First-principles data

## BaGdAuTe3 (space group Cmcm)
r²SCAN+rVV10 results
Bader volume averaged over Ba sites: 28.0 Å^3
Bader volume averaged over Gd sites: 18.5 Å^3
Bader volume averaged over Au sites: 26.0 Å^3
Bader volume averaged over Te sites: 39.6 Å^3

## Mg2RuZn6 (space group C2/m)
r²SCAN results
Bader volume averaged over Mg sites: 6.5 Å^3
Bader volume averaged over Ru sites: 26.8 Å^3
Bader volume averaged over Zn sites: 17.6 Å^3

## MgHgBr2 (space group R-3m)
r²SCAN+rVV10 results
Bader volume averaged over Mg sites: 5.7 Å^3
Bader volume averaged over Hg sites: 45.6 Å^3
Bader volume averaged over Br sites: 37.4 Å^3

## LaY2Rh9 (space group R-3m)
r²SCAN results
Bader volume averaged over La sites: 19.6 Å^3
Bader volume averaged over Y sites: 14.6 Å^3
Bader volume averaged over Rh sites: 17.8 Å^3

## DyVB4 (space group Pbam)
r²SCAN results
Bader volume averaged over Dy sites: 13.5 Å^3
Bader volume averaged over V sites: 9.1 Å^3
Bader volume averaged over B sites: 9.3 Å^3

## Li6MgBr2Cl6 (space group Fm-3m)
r²SCAN results
Bader volume averaged over Li sites: 3.8 Å^3
Bader volume averaged over Mg sites: 5.4 Å^3
Bader volume averaged over Br sites: 35.1 Å^3
Bader volume averaged over Cl sites: 31.6 Å^3

## FeAl2O4 (space group I41/amd)
r²SCAN+U results
Bader volume averaged over Fe sites: 10.9 Å^3
Bader volume averaged over Al sites: 3.2 Å^3
Bader volume averaged over O sites: 12.6 Å^3

## Rh4CuIn3 (space group P4/mmm)
r²SCAN results
Bader volume averaged over Rh sites: 17.3 Å^3
Bader volume averaged over Cu sites: 11.8 Å^3
Bader volume averaged over In sites: 14.3 Å^3

## Ag4CuSn3Se8 (space group C2/m)
r²SCAN results
Bader volume averaged over Ag sites: 19.4 Å^3
Bader volume averaged over Cu sites: 13.3 Å^3
Bader volume averaged over Sn sites: 19.3 Å^3
Bader volume averaged over Se sites: 25.8 Å^3

## La5GeS4 (space group I4/m)
r²SCAN+rVV10 results
Bader volume averaged over La sites: 22.9 Å^3
Bader volume averaged over Ge sites: 34.3 Å^3
Bader volume averaged over S sites: 28.8 Å^3

## LaMnO3 (space group Pnma)
r²SCAN+U results
Bader volume averaged over La sites: 17.5 Å^3
Bader volume averaged over Mn sites: 7.5 Å^3
Bader volume averaged over O sites: 11.9 Å^3

## Cs2LiGeCl5 (space group Cmc21)
r²SCAN+rVV10 results
Bader volume averaged over Cs sites: 36.6 Å^3
Bader volume averaged over Li sites: 3.8 Å^3
Bader volume averaged over Ge sites: 17.3 Å^3
Bader volume averaged over Cl sites: 34.7 Å^3

## ordered IrSn0.5Ge0.5 (space group Pmmn)
r²SCAN results
Bader volume averaged over Ir sites: 20.1 Å^3
Bader volume averaged over Sn sites: 17.3 Å^3
Bader volume averaged over Ge sites: 12.6 Å^3

## C22H24N4O8 (space group P-1)
r²SCAN+rVV10 results
Bader volume averaged over C sites: 8.3 Å^3
Bader volume averaged over H sites: 5.6 Å^3
Bader volume averaged over O sites: 17.4 Å^3
Bader volume averaged over N sites: 10.5 Å^3

## wurtz-stannite Cu2FeSiS4
r²SCAN results
Bader volume averaged over Cu sites: 13.5 Å^3
Bader volume averaged over Fe sites: 13.1 Å^3
Bader volume averaged over Si sites: 6.1 Å^3
Bader volume averaged over S sites: 24.2 Å^3

## Ga2Se3 (space group P6122)
r²SCAN+rVV10 results
Bader volume averaged over Ga sites: 14.5 Å^3
Bader volume averaged over Se sites: 31.7 Å^3